Simulation summary

When the (010) surface of thenardite (Na2SO4) (space group Fddd) (12.2 Å film) is calculated with DFT (LDA) (remark: doubtful: it includes the strain energy of another functional's geometry), the surface energy is 0.53 J/m2.
When the (010) face of SnSi5 (space group Imm2) (film thickness: 5.9 Å, termination: H) is calculated with DFT-PBE, the calculated band gap is 1.12 eV.
We ran PET-MAD-S 1.6 (machine-learned potential) on In2AlP2Sb (space group P-3m1) and found that its bulk modulus is 71 GPa.
We ran DFT-r2SCAN on Ti3Co3Si2Ge (space group P-6) (remark: doubtful: it includes the strain energy of another functional's geometry) and found that its energy of formation is -0.69 eV/atom.
When HfZrGe2O8 (space group P422) is calculated with MACE-MPA-0 (machine-learned potential), the volume is 10.6 Å³/atom.
When the (010) face of double perovskite LiLa2TaO6 (thickness t = 11.5 Å) is calculated with vdW-DF-cx, the electron affinity is 2.03 eV.
When Zn2SnO4 (zinc orthostannate) (space group Pbam) is calculated with DFT-r2SCAN, the calculated band gap is 1.71 eV.
We ran DFT-PBE on a neutral Cs vacancy in CsAuSe (space group Cmcm) (24-atom cell, from the pure elements) and found that its defect formation energy is 2.53 eV.
We ran HSEsol on chlorine at the selenium position (Cl_Se) (site 1 of 3) in Zn4Se3Te (space group P3m1) (16.7% Cl doping) and found that its calculated gap between filled and empty levels is 0.000 eV.
When the (100) face of PtCu6 (space group C2/m) (thickness t = 12.9 Å) is calculated with DFT-PBEsol, the density of states within about 0.2 eV of the Fermi level is 0.372 states/eV per atom.
When MgZn3O4 (space group Imm2) is calculated with DFT-PBEsol, the lattice constant a is 3.439 Å, the lattice constant b is 8.797 Å, the lattice constant c is 5.946 Å, the density is 5.252 g/cm³, the mean distance to the nearest neighbour is 1.977 Å and the shortest distance between two atoms is 1.957 Å.
When the (110) face of CaO (calcia) (thickness t = 8.6 Å) is calculated with rigid-ion Morse (force field), the surface energy is 1.47 J/m2. As measured, CaO (Fm-3m) has a mean surface energy of 1.31 J/m² (296 K, total surface energy, heat of solution).
We ran rev-vdW-DF2 on a sheet of MoSeTe (space group Cm) (2 layers) and found that its calculated band gap is 0.75 eV.
We ran DFT-PBEsol on the (101) face of Hf2N2O (space group I4/mmm) (thickness t = 11.2 Å) and found that its surface energy is 1.15 J/m2.
We ran r2SCAN+SOC on a (001) film of NiSi (about 8 Å thick, with Pt for the outermost Ni) and found that its work function is 4.76 eV.
When MgZnGe2O6 (space group R3) is calculated with MACE-MPA-0 (machine-learned potential), the elastic constant C44 is 48.68 GPa, the highest zone-centre vibration of the computed cell is 651.2 cm⁻¹, the Poisson's ratio (Hill average) is 0.302, the longitudinal speed of sound in a polycrystal is 6.895 km/s, the transverse speed of sound in a polycrystal is 3.675 km/s and the elastic Debye temperature is 563.4 K.